a rearranged form of amorphous Si3N4 with NH2 and NH, after replacing 3.4 NH2 per nm² by F, 1.16 nm² cell by r²SCAN+rVV10 (remark: from a provisional projection; one patch of a glass that a learned potential made) -> mean ICOHP of the intact Si–N back bonds before modification, for surface Si bonded to 1 F of the added atoms -7.82 eV, post-modification mean ICOHP of surviving back bonds to N at surface Si bonded to 1 added F -8.05 eV
initially clean cubic TaN(100) with 5.2 nm⁻² of N replaced, each by 3 F, 0.77 nm² surface cell by r²SCAN+rVV10 (remark: a rebuilt layer, which a real surface needn't reach; from a provisional projection; r2SCAN+rVV10's magnetism here may be an artefact; the slab may be too thin; the starting surface has a lower form) -> average ICOHP of the intact Ta–N back bonds before surface modification (lifted surface Ta bonded to 1 added F) -3.18 eV, average ICOHP of the intact Ta–N back bonds after modification for a lifted surface Ta atom bonded to 1 added F -4.14 eV
initially bare TiN(100), after replacing 1.4 N per nm² by 2 O each, 0.71 nm² cell by r²SCAN+rVV10 (remark: a rebuilt layer, which a real surface needn't reach; from a provisional projection) -> mean ICOHP of the intact Ti–N back bonds before modification, for surface Ti bonded to 1 O of the added atoms -3.42 eV, post-modification mean ICOHP of surviving back bonds to N at surface Ti bonded to 1 added O -3.67 eV
F/AlN(10-10) with 13.0 F atoms nm⁻² adsorbed on the originally clean surface, 0.93 nm² surface cell by r²SCAN+rVV10 (remark: a rebuilt layer, which a real surface needn't reach; from a provisional projection; not fully relaxed) -> mean ICOHP of the intact Al–N back bonds before modification, for surface Al bonded to 1 F of the added atoms -5.98 eV, post-modification mean ICOHP of surviving back bonds to N at surface Al bonded to 1 added F -5.90 eV
F/GaN(10-10) with 6.1 F atoms nm⁻² adsorbed on the originally clean surface, 0.99 nm² surface cell by r²SCAN+rVV10 (remark: a rebuilt layer, which a real surface needn't reach; from a provisional projection) -> mean ICOHP of the intact Ga–N back bonds before modification, for surface Ga bonded to 1 F of the added atoms -6.12 eV, post-modification mean ICOHP of surviving back bonds to N at surface Ga bonded to 1 added F -6.03 eV